Calculated properties

## anatase TiO2(001) hydroxylated to 4.7 terminal OH per nm², etch step *Ti + *OH + HF(g) + H2O(g) → *Ti-F + H2O(g) + H2O(g) (HF turning OH into H2O, with H2O as the proton's relay), in-plane supercell area: 1.28 nm2
r2SCAN+rVV10 results
r(Ti-F) at the TS, bond formed: 2.26 angstrom
O-H distance at the transition state (a bond that the reaction forms, shorter of two): 1.30 Å
O-H distance at the transition state (a bond that the reaction forms, longer of two): 1.65 Å
F-H separation at the saddle point (bond broken in the reaction): 1.08 angstrom
O-H separation at the saddle point (bond broken in the reaction): 0.99 angstrom
O-Ti separation at the saddle point (bond broken in the reaction): 1.79 angstrom